formula; space group; case; functional; result
monoclinic Ca₂CrRuO₆; P2₁/c; -; r2SCAN+U; magnetization M 0.00 Bohr magnetons per atom
Co4Al2O9; P-3c1; temperature: 300; Boltzmann equation in the hybrid HSE06; "average lattice thermal conductivity at 300 K from the Boltzmann transport equation (HSE06) 55.84 W/mK; smallest principal value of the lattice thermal conductivity tensor at 300 K (HSE06) 54.8 W/mK; ratio of largest to smallest principal lattice thermal conductivity at 300 K from the phonon Boltzmann equation at the HSE06 level 1.05; mean relative phonon linewidth at 300 K (BTE, HSE06) 0.36 %; wave-like tunneling fraction of κL at 300 K from the Boltzmann transport equation with HSE06 0.80 %"
tetragonal Bi₂GaO₆; P4₂/mnm; -; r2SCAN meta-GGA; ΔHf -1.22 eV per atom
double perovskite Sr₂AlTaO₆; -; wavelength: 589; HSE06 with independent particles; "α at 589 nm based on the HSE06 electronic structure 0 per μm; HSE06 high-frequency dielectric constant in the independent-particle approximation 3.79; Vd (HSE06 bands) 41.6"
Na3IrB; P4/nmm; -; r2SCAN meta-GGA; ΔHf -0.16 eV per atom
rhombohedral Ca₂Cu₉Zn₈; R3̄m; (101̄0) facet; r2SCAN meta-GGA; surface energy 1.31 J m⁻²
RuBO3; R-3c; temperature: 300, mass of: Ru, mass: 69.7; Boltzmann equation in the hybrid HSE06, with Ru's mass set to 69.7; "average phonon linewidth-to-frequency ratio at 300 K from the HSE06 Boltzmann transport equation with the mass of one element altered 0.44 %; relative coherence contribution to the lattice thermal conductivity at 300 K (BTE, HSE06, mass of one element modified) 0.64 %; HSE06-BTE ratio of four-phonon to total scattering for heat-conducting modes at T = 300 K, with the mass of one atomic species altered 2.4 %; 50% heat accumulation mean free path Λ50 at 300 K from the Boltzmann transport equation (HSE06, mass substitution on one element) 108.0 nm"
monoclinic Hf₄Te₃Se₅; Pm; temperature: 300, bands: hse06; Boltzmann transport at a constant relaxation time (r2SCAN's bands fitted to HSE06's, with spin-orbit coupling); undoped Seebeck coefficient at 300 K 185 uV/K